| formula | symmetry | case | method | remark | result | measured |
|---|---|---|---|---|---|---|
| gaseous CoCp2 | - | name: bis(cyclopentadienyl)cobalt | ωB97M-V//ωB97X-D3(BJ) | - | weight of Co-centered 3d orbitals in the relaxed anion's excess-electron orbital 89 %; weight of C-centered 2p orbitals in the relaxed anion's excess-electron orbital 9 %; r.m.s. radius of the attached electron's orbital in the geometry-optimised anion 1.1 Å | - |
| dried a-SiO2 with strained, exposed Si atoms and 1.4 free OH groups per nm² | - | surface Si atom (bonded to 3 O, and to O of the adsorbate; 1.2 Å below the adsorbate-free surface's top heavy atom) beside reacted Hf(OMe)4 (split into C3H9HfO3 (on O and Si) and CH3O (on Si)), adsorption density 0.69 nm⁻² | r2SCAN+rVV10 | one small patch, and a learned potential made the glass; the surface is metastable, as it has a lower form; other products may be lower | shortest Si–O bond length 1.58 Å; longest Si-O bond distance 1.64 Å; length of the Si-O bond to the adsorbed species 1.63 Å | - |
| cubic GaAs | - | Cl replacing As (Cl_As), charge 0, atom: As with 4 Ga at 2.46 to 2.79 Å, 3.8 Å from the defect | r2SCAN ΔSCF | such values missed their lab check; one k-point can split like atoms by about 0.3 eV | As 3d binding energy shift with respect to the pristine bulk -0.15 eV; initial-state component of the arsenic 3d XPS chemical shift, referenced to the defect-free host -0.05 eV; final-state relaxation contribution to the As 3d BE shift from the perfect-lattice value -0.10 eV | - |
| TiSi2 | Fddd | (100)-oriented surface, axes: 4.8 × 8.3 × 8.5 Å | rev-vdW-DF2 | not checked against measurements | E_vac − EF 4.12 eV | TiSi2 (Fddd): work function = 3.95 eV |
| single F-for-O substitution in an amorphous oxide with cation composition In:Ga:Zn = 4:1:1 | - | original O-site coordination: 1 Zn + 3 In at 2.02, 2.16, 2.16 and 2.39 Å, respectively | HISS | a learned potential made the glass; not checked against measurements; one site in one model | (1+/1-) charge transition level below the CBM -0.49 eV | - |
| the aqueous oxidation of the Si-Ge bond of Si(GeH3)(OH)2-GeH3 (a cluster model of SiGe) by HO2⁻ | - | 3 further explicit waters, etchant at 1 mol/L, multistep oxidation | ωB97M-V/SMD//B3LYP-D4 | this method missed its lab check; ωB97M-V's barriers for Ge and SiGe are far above those from measured etch rates | Δ‡G at 25 °C (greatest increase from the reactants or any preceding local minimum) 34.1 kJ/mol; log10 of the per-bond transition state theory rate in s⁻¹ at 25 °C in 1 M etchant 6.8; Eyring log(k2/M⁻¹ s⁻¹) per bond at 25 °C and infinite dilution 9.9 | - |
| Fe_i (intralayer) in free-standing monolayer 2H-WS2 | - | - | HSE | the same atoms are lower as another defect; may be a broken-symmetry spin state; such sites, shapes and spins missed their lab check | net spin magnetic moment (q = 0) 0.0 Bohr magnetons | - |
| appearance of F⁺ from gaseous ZrF(OH)3 under electron impact (co-products: Zr(OH)3 + 2 e⁻) | - | - | ωB97M-V//ωB97X-D3(BJ) | not checked against measurements | minimum energy thermochemically required for the reaction at 0 K 24.12 eV | - |
| an N vacancy near the interface of Al2O3 on GaN(0001) | - | 3.5 Å into the GaN from interface 2, the N face, (000-1), of GaN against Al2O3, at a site bonded to 4 Ga | HISS | one site in one model; the same calculation in HSE06 missed its lab check | E(+1/-1) − EV, with EV of GaN 3.59 eV | - |
| 4H-SiC | - | O-C pair (O_C–C_Si), 4H polytype, charge +2, Cs symmetry, local vibrational mode: the highest of 2 | HSE06 at r2SCAN's lattice | - | harmonic wavenumber 1045 cm⁻¹ | - |
| hydroxylated α-Al2O3(0001), with 15.3 bridging OH per nm² | - | Hf atom (in C6H17HfN2O; bonded to O and 2 N, and to 3 O of the surface) of the adsorbed product of the step O-Hf(NEtMe)3* + H2O → O-Hf(NEtMe)2(OH)* + HNEtMe (earlier: Hf(NEtMe)4 binds at O-H and loses NEtMe as HNEtMe), coverage 0.73 per nm² | PBEsol ΔSCF on r2SCAN+rVV10 geometries | its lab check passed, but had no case like this; its calibration, in a metal, may not carry over; the product may have lower forms; less sure for a transition metal in a compound | Hf 4f7/2 core-level binding energy (CLBE, from the surface's pre-adsorption vacuum level, aligned to one measured peak) 19.20 eV | - |
| acetylacetone (enol) adsorbed on fluorinated bixbyite In2O3(111), with 3.4 bridging F per nm² | - | molecular adsorption, coverage 0.56 nm⁻² | r2SCAN+rVV10 | not checked against measurements; at best metastable, as a reacted form is lower in r2SCAN+rVV10; a bond of the surface opens | binding energy to the surface (negative if bound) -1.76 eV | - |
| Ge | Fd-3m | ordered alloy with Sn on 1 of 2 Ge sites, neutral GeSn cell of symmetry F-43m, in shear on (111) along [11-2], other stresses relaxed | HSE06 on r2SCAN geometries | on a coarse k-mesh that may miss the band edges | energy gap Eg at the strain where the r2SCAN stress is largest (top of the filled states to bottom of the empty states, vanishing if the solute adds free electrons or holes) 0.00 eV | - |
| CuAl2 | I4/mcm | Ti on Al's site, θ phase structure, 96-site supercell | r²SCAN | leaves out electrons at density maxima between the atoms | net Bader charge of titanium 1.12 e | - |
| Si-terminated bare CoSi2(111) surface (outermost trilayer Si-Co-Si) | - | C atom (bonded to O and W, and to Co of the surface) of intact adsorbed W(CO)6, adsorption density 0.91 nm⁻² | r2SCAN on r2SCAN+rVV10 geometries | partly dissociated, with a bond stretched by over 18%; at best metastable, as a reacted form is lower | net Bader charge of the carbon atom in the ground state 0.33 e; C Bader charge (core-hole state, incl. hole charge) -0.36 e; core-hole-induced increase in the adsorbate's Bader electron count (overestimates CT) 1.11 | - |
| A-La2O3 | - | oxygen divacancy (Va_O–Va_O), charge -2, spin 1, on the O site with 6 La at a mean 2.73 Å and the O site with 4 La at a mean 2.39 Å, about Cs symmetry, nucleus: La with 6 O at 2.34 to 2.73 Å, 6.73 Å from the atom with the most spin, mean of 2 alike | PBEsol on HSE06 geometries | - | spin density integrated over the atom's Voronoi cell 0.004 electrons | - |
| Ni-substituted m-phase HfO2 (P21/c) with a Ni cation fraction of 9.38% and a compensating O-vacancy fraction of 4.69% | - | fully relaxed, single Hf29Ni3O61 SQS | r2SCAN+rVV10 | an electronic state is unsure | mass density 9.619 g cm⁻³; effective frequency of the polar phonons 344 cm⁻¹ | - |
| 2H-AlN | - | Ti replacing Al (Ti_Al), charge-neutral paramagnetic centers with 1 unpaired electron, N_def = 1×10^20 cm^-3 | r2SCAN + T-matrix and Boltzmann transport | this method missed its lab check; leaves out scattering by the defect's spin or reorientation | lattice thermal conductivity perpendicular to the c axis at 300 K 165 W/mK; phonon thermal conductivity parallel to the c-axis at T = 300 K 162 W/mK | - |
| isolated N⁰–Au⁰ atom pair | - | lowest-lying state found, central collision (b = 0), energy in the centre-of-mass frame | scalar-relativistic MP2 | not checked against measurements | minimum internuclear distance at a collision energy of 1 eV 1.499 Å; minimum internuclear distance at a collision energy of 3 eV 1.421 Å; minimum internuclear distance at a collision energy of 10 eV 1.279 Å; minimum internuclear distance at a collision energy of 30 eV 1.103 Å; minimum internuclear distance at a collision energy of 100 eV 0.879 Å; minimum internuclear distance at a collision energy of 300 eV 0.678 Å | - |
| In-Ga-O in the amorphous phase (In:Ga at. ratio 1:1) | - | O atom (neighbours Ga at 1.98 Å (which has 5 O), In at 2.18 Å (6 O), In at 2.24 Å (6 O), In at 2.45 Å (4 O); 3.63 Å from the defect) at an O vacancy holding one H (charge -1; as H on metal; the missing O was bonded to 3 In; nearest metals In at 1.7 Å, In at 1.9 Å, In at 2.4 Å, Ga at 3.4 Å and In at 3.4 Å) | LAK on r2SCAN geometries | such values missed their lab check; a learned potential made the glass; metals trap two of the electrons, and in HSE06 such forms are almost never as stable as charge +1 | C_Q(¹⁷O) 2.09 MHz; asymmetry ηQ of the quadrupole coupling tensor 0.23 | - |
| Mo(CO)6* → Mo(CO)5* + CO* on Si-terminated Mo3Si(110) | - | - | harmonic transition-state theory on RPBE//rev-vdW-DF2 | - | log10 of the reactive sticking probability at 300 °C -22.4 | - |
| NH3-promoted aqueous-phase hydrolysis of the Ta-O linkage in the TaO(OH)2-OTaO(OH)2 cluster representing Ta2O5 | - | 3 additional explicit water molecules, 1 M etchant, hydrolysis | ωB97M-V/SMD//B3LYP-D4 | this method missed its lab check; in ωB97M-V/SMD it lies below a neighboring minimum, so is no barrier from that side; includes the metal's uptake of water; the metal may hold too few waters; forms with a further bridge, which can be much lower, were left out | ΔG(separated reactants → TS) at 25 °C for Ta–O rupture -29.4 kJ/mol | - |
| Ru(0001), with a quarter layer of O in hcp hollows (2×2) | - | C atom (bonded to 3 H and Pt; one of 2 alike) of intact adsorbed Pt(MeCp)Me3, coverage 0.99 per nm² | PBEsol ΔSCF on r2SCAN+rVV10 geometries | not checked against measurements; partly dissociated, with a bond stretched by over 18% | C 1s XPS chemical shift vs. C bonded to 3 H and Pt in gas-phase (MeCp)PtMe3 (adsorbate-free surface work function added) -0.10 eV | - |
| the aqueous cleavage of the Si-N bond of Si(NH2)3-NHSi(OH)3 (a cluster model of silicon nitride) by water (helped by H3PO4) | - | 3 further explicit waters, etchant at 1 mol/L, an alternative to the lowest path found, associative path | ωB97M-V/C-PCM//B3LYP-D4 | this method missed its lab check; ωB97M-V's Si-N barriers are far below those from measured etch rates | Δ‡G at 25 °C (greatest increase from the reactants or any preceding local minimum) 55.9 kJ/mol | - |